LDA predicts that Sc₂GaF₉ [P3̄m1] (-3.6% [0001] uniaxial strain, lateral dimensions fixed) (remark: doubtful: differences from other cells or methods may come from unequal k-meshes, smearings or other settings) has a me* of 3.74 mₑ.
r2SCAN+D3(BJ) predicts that C₄H₆O₂ [Fdd2] (pressurized to 8 GPa) has a me* of 1.33 mₑ.
r2SCAN+D3(BJ) predicts that germanium tetrabromide [I4̄2m] (pressurized to 6 GPa) has a me* of 0.63 mₑ.
r2SCAN+rVV10 gives ordered Mo₀.₇₅W₀.₂₅Te₂ [Imm2] ([100] axis strained uniaxially by -0.8%) (remark: doubtful) a me* of 0.50 mₑ.
vdW-DF2 gives strontium zinc oxide [R3̄m] a me* of 0.48 mₑ.
r2SCAN+D3(BJ) predicts that ordered Al₀.₅In₀.₅SiTe₃ [P312] has a me* of 0.27 mₑ.
HLE17 predicts that Cd3HgSSe3 [P3m1] has a me* of 0.13 mₑ.
r2SCAN+D3(BJ) predicts that C28H30O2S2 [P-1] has a me* of 1.78 mₑ.
HSE06+D3 predicts that Si2H4O2SSe [Pc] (at 1 GPa) (remark: doubtful: the k-points may have missed a band edge, or a crossing of bands) has a me* of 0.97 mₑ.
rev-vdW-DF2 gives C2N2Te3 [Pnma] (+3.6% biaxial strain in the (100) plane, other dimensions held) a me* of 0.66 mₑ.
LDA predicts that CBr₄N₂S₃ [Pna2₁] (pressurized to 3 GPa) has a me* of 3.12 mₑ.
r2SCAN gives Pb₃ZnSTe₃ [R3m] a me* of 0.48 mₑ.